Computed values

According to BEEF-vdW, the neutral v_{As} defect (next to 3 Mo and 1 Nb) in NbMoAs₃ [C2/m] (supercell size: 30 atoms) has a density of states within about 0.4 eV of the Fermi level of 0.520 states/eV per atom.
At the vdW-DF3-opt1 level, the (100) Pt₂Mo surface [Immm] (9.6 Å thick film) shows a density of states within about 0.2 eV of the Fermi level of 0.650 states/eV per atom.
According to HSE06 hybrid DFT, the neutral Ru_{Lu} defect in Ru₇Lu₄Ge₆ [Im3̄m] (supercell size: 34 atoms) has a density of states within about 0.4 eV of the Fermi level of 0.420 states/eV per atom.
At the PET-OMat-S (machine-learned potential) level, the Mg_{Ni} defect in Ni₂PdSe₂ [C2/m] (on 1 of 16 sublattice sites) shows a substitution energy of -0.8 eV.
At the HISS level, the neutral v_{Ti} defect in Pd₂TiSc [P4/mmm] (supercell size: 32 atoms) shows a density of states within about 0.4 eV of the Fermi level of 0.612 states/eV per atom.
At the DFT (PBEsol) level, IrKSe₂ [R3̄m] (remark: without LO-TO splitting) shows a highest zone-center phonon of 220 cm-1.
At the PET-MAD-S 1.6 (machine-learned potential) level, BiSrBaCl [Cm] shows a volume of 39 Å³/atom.
At the r2SCAN meta-GGA level, the (101̄0) MnNbAs surface [P6̄2m] (5.6 Å thick film) (remark: not the ground state) shows a surface energy of 1.5 J/m2.
At the vdW-DF-C09 level, the Al_{N} defect in CuBC₄N₄ (copper(I) tetracyanoborate) [P4̄3m] (on 1 of 16 sublattice sites) (remark: doubtful: it includes the strain energy of another functional's geometry) shows a substitution energy of 4.7 eV.
According to r2SCAN meta-GGA, the Ta_{Au} defect in L12-ordered CuAu₃ (on 1 of 24 sublattice sites) has a lattice constant a of 4.014 Å, a mean distance from the doped site to its 12 nearest neighbours of 2.799 Å and a change in volume per atom of 0.112 %.
According to HISS, Se substituting for Te (site 2 of 2) in Y6As2PTe3 [P-1] (1 in 9) has a density of states within about 0.4 eV of the Fermi level of 0.284 states/eV per atom.
At the PET-OMat-S (machine-learned potential) level, Ga₃PAs₂ [Pm] shows a shear modulus (Hill average) of 41.41 GPa, a Young's modulus (Hill average) of 102.1 GPa, a Poisson's ratio (Hill average) of 0.233, a Vickers hardness (empirical estimate) of 6.253 GPa, a longitudinal speed of sound in a polycrystal of 5.010 km/s and a transverse speed of sound in a polycrystal of 2.957 km/s.
At the HISS level, the neutral Ag_{Zn} defect in GaZnAg₃Mg [P2₁/m] (supercell size: 36 atoms) shows a density of states within about 0.4 eV of the Fermi level of 0.215 states/eV per atom.
At the DFT-LDA level, a sheet of WMo2Se4Te2 [Cm] (2 layers) shows an electron effective mass of 0.55 m_e.
According to r2SCAN meta-GGA, the neutral v_{Sb} defect (next to 10 Ti) in ZnTi₁₀Sb₅ [C2] (32-atom simulation cell, with respect to the elemental phases) has a formation energy of 4.1 eV.
At the DFT (PBEsol) level, the (001) MgBaO₂ surface [Pnma] (18.0 Å thick film) shows an ionization potential of 4.9 eV.